| Formula | Case | Method | Remark | Result |
|---|---|---|---|---|
| substitutional zinc (Zn_Hf) near the interface in an amorphous HfO₂-on-InGa₃Zn₂O₈ stack, both layers amorphous | z = 1.3 Å into a-HfO₂ (z = 0 at interface 2), bonding neighbors: 6 O | r2SCAN | one site in one model; shallow levels aren't counted | stable charge state q at E_F = E_V (amorphous InGa₃Zn₂O₈) 0.00 e; stable charge state at the CBM of amorphous InGa₃Zn₂O₈ -2 e |
| V_O with added N near the a-Al₂O₃/a-InGa₃Zn₂O₈ interface | in the amorphous Al₂O₃, 1.2 Å away from interface 1 | TASK | one site in one model; shallow levels aren't counted; the passivant doesn't stay bonded at the defect; includes a wider rearrangement of the stack; a charge that is stable in HSE06 wasn't tried in r2SCAN | stable charge state q at E_F = E_V (amorphous InGa₃Zn₂O₈) 4 e |